First-principles data

rhombohedral Hf2ZnN (No. 166), ε_biax = -1.2% in the (0001) plane by HSE (remark: without LO-TO splitting) => highest Γ-point phonon frequency 556 cm-1
SrIrO6I (P312) by HSE => theoretical direct band gap 3.013 eV
rhombohedral SrC6 (No. 166) by GGA-PBEsol => density of states within about 0.2 eV of the Fermi energy 0.229 states/eV per atom, Hill-averaged shear modulus G_H 96.77 GPa, Hill Young's modulus E_H 238.7 GPa, elastic modulus C11 687.4 GPa, elastic modulus C12 94.52 GPa, elastic modulus C13 30.47 GPa
rhombohedral CdAlSbSe (No. 160) by HSE => unit-cell parameter a 4.352 Å, lattice parameter c 21.25 Å, mass per unit volume 4.863 g/cm^3, average nearest-neighbour interatomic distance 2.556 Å, shortest Al–neighbor distance in the first coordination shell 2.431 Å, maximum first-shell Al–neighbour separation r_max 2.657 Å
TiTaGe (I4/mmm) by r²SCAN => mass per unit volume 9.803 g/cm^3, average nearest-neighbour interatomic distance 2.636 Å, unit-cell parameter a 3.794 Å, lattice parameter c 14.19 Å, average nearest-neighbor distance at the 8-coordinate Ta site 2.729 Å
AgZn2InS4 (I-42m) by GGA-PBEsol => CBM effective mass 0.13 mₑ
monoclinic TiV2SnS8 (No. 10) by r2SCAN+D3(BJ) => unit-cell parameter a 6.024 Å, lattice constant b 3.402 Å, lattice parameter c 11.36 Å, mass per unit volume 3.744 g/cm^3, average nearest-neighbour interatomic distance 2.406 Å, lattice parameter β (conventional cell) 90.37 degrees
trigonal AuCuZn (No. 156) by r2SCAN-L => mean atomic volume 14.7 Å³/atom
hexagonal Ir2Si (No. 189), lattice fixed to that of Pt2Si by MS2 => density of states within about 0.2 eV of the Fermi energy 1.128 states/eV per atom
tetragonal Au3Li (No. 123), lattice fixed to that of Au3Zn by BEEF-vdW (remark: doubtful) => Fermi-surface average of v_F 9.423 10⁵ m/s
Ba2InO3Br (P4/nmm) by MACE-MPA-0+D3(BJ) (machine-learned potential) => enthalpy of formation -2.45 eV per atom
double perovskite Ba2ScNbO6 by HSE => theoretical direct band gap 4.282 eV
monoclinic HfZrMo2Si2 (No. 8) by r²SCAN => enthalpy of formation -0.55 eV per atom
rhombohedral ordered AlAs0.2Sb0.8 (No. 160), +2% uniaxial strain parallel to [1-100] by GGA-PBEsol => energy relative to the unstrained structure 2.774 meV atom⁻¹, uniaxial stress (tension positive) 1.601 GPa
orthorhombic Rh2In3Sn (No. 42) by MACE-MPA-0 (machine-learned potential) => enthalpy of formation -0.37 eV per atom
cubic Mg6Al2N (No. 225) by PET-OMAD-S (machine-learned potential) (remark: without LO-TO splitting) => highest Γ-point phonon frequency 464 cm-1